Calculated properties

| Formula | Symmetry | System | Method | Remark | Highest-frequency Γ mode without LO–TO splitting [1/cm] |
|---|---|---|---|---|---|
| ZrPtS3Te | P3m1 | (0001) plane strained biaxially by +1%, remaining dimensions unchanged | rVV10 | without LO-TO splitting | 295 |